DFT results

Na2CeNpN4 (P2/m)
functional: r2SCAN
electrons per atom (filled shells, Ce 5d): 1.7
band centre from the valence band top (filled shells, Ce 5d): -2.62 eV
electrons per atom (filled shells, Ce 4f): 1.0
band centre from the valence band top (filled shells, Ce 4f): -1.22 eV
electrons per atom (filled shells, Np 6d): 1.9
band centre from the valence band top (filled shells, Np 6d): -2.84 eV

BaAcO2Br (I4mm)
functional: r2SCAN+rVV10
electrons per atom (filled shells, Ba 5p): 5.8
band centre from the valence band top (filled shells, Ba 5p): -10.36 eV
electrons per atom (filled shells, Ac 6d): 1.3
band centre from the valence band top (filled shells, Ac 6d): -1.63 eV
electrons per atom (filled shells, Ac 5f): 0.5
band centre from the valence band top (filled shells, Ac 5f): -1.11 eV

Ga4As3N (P-43m)
functional: r2SCAN
electrons per atom (filled shells, As 4p): 3.6
band centre from the Fermi level (filled shells, As 4p): -2.93 eV
electrons per atom (filled shells, N 2p): 4.1
band centre from the Fermi level (filled shells, N 2p): -4.18 eV

HfPd3Au2 (Cmmm)
functional: r2SCAN
electrons per atom (filled shells, Hf 5d): 2.8
band centre from the Fermi level (filled shells, Hf 5d): -3.60 eV
electrons per atom (filled shells, Pd 4d): 9.3
band centre from the Fermi level (filled shells, Pd 4d): -3.10 eV
electrons per atom (filled shells, Au 5d): 9.6
band centre from the Fermi level (filled shells, Au 5d): -4.78 eV

La2CrIr3As4 (P-4m2)
functional: r2SCAN
electrons per atom (filled shells, La 5d): 2.2
band centre from the Fermi level (filled shells, La 5d): -2.92 eV
electrons per atom (filled shells, La 4f): 0.2
band centre from the Fermi level (filled shells, La 4f): -1.84 eV
electrons per atom (filled shells, Cr 3d): 5.0
band centre from the Fermi level (filled shells, Cr 3d): -2.28 eV

La2MgAu3Sn4 (P-4m2)
functional: r2SCAN
electrons per atom (filled shells, Sn 5s): 1.5
band centre from the Fermi level (filled shells, Sn 5s): -7.73 eV
electrons per atom (filled shells, Sn 5p): 3.1
band centre from the Fermi level (filled shells, Sn 5p): -3.15 eV

LaGaI4 (C2/m)
functional: r2SCAN+rVV10
electrons per atom (filled shells, I 5p): 5.2
band centre from the valence band top (filled shells, I 5p): -2.36 eV

Ti5V5Si6 (Amm2)
functional: r2SCAN
electrons per atom (filled shells, Ti 3d): 3.0
band centre from the Fermi level (filled shells, Ti 3d): -1.79 eV
electrons per atom (filled shells, V 3d): 4.1
band centre from the Fermi level (filled shells, V 3d): -1.90 eV
electrons per atom (filled shells, Si 3p): 3.1
band centre from the Fermi level (filled shells, Si 3p): -3.48 eV

ScPd9Ag2 (P4/mmm)
functional: r2SCAN
electrons per atom (filled shells, Sc 3d): 1.7
band centre from the Fermi level (filled shells, Sc 3d): -2.66 eV
electrons per atom (filled shells, Pd 4d): 9.4
band centre from the Fermi level (filled shells, Pd 4d): -2.43 eV
electrons per atom (filled shells, Ag 4d): 9.8
band centre from the Fermi level (filled shells, Ag 4d): -4.31 eV

Ti2NbP2 (P4/mbm)
functional: r2SCAN
electrons per atom (filled shells, Ti 3d): 3.0
band centre from the Fermi level (filled shells, Ti 3d): -2.48 eV
electrons per atom (filled shells, Nb 4d): 4.5
band centre from the Fermi level (filled shells, Nb 4d): -2.56 eV
electrons per atom (filled shells, P 3p): 3.7
band centre from the Fermi level (filled shells, P 3p): -4.83 eV

La4GeSb2Te (P2/m)
functional: r2SCAN+rVV10
electrons per atom (filled shells, La 5d): 2.0
electrons per atom (filled shells, La 4f): 0.1
band centre from the Fermi level (filled shells, La 4f): -1.37 eV
electrons per atom (filled shells, Ge 4s): 1.4
band centre from the Fermi level (filled shells, Ge 4s): -7.17 eV
electrons per atom (filled shells, Ge 4p): 3.1

Y4Ni13C4 (Cmmm)
functional: r2SCAN
electrons per atom (filled shells, Y 4d): 2.2
band centre from the Fermi level (filled shells, Y 4d): -2.86 eV
electrons per atom (filled shells, Ni 3d): 8.8
band centre from the Fermi level (filled shells, Ni 3d): -2.16 eV
electrons per atom (filled shells, C 2p): 3.5
band centre from the Fermi level (filled shells, C 2p): -5.58 eV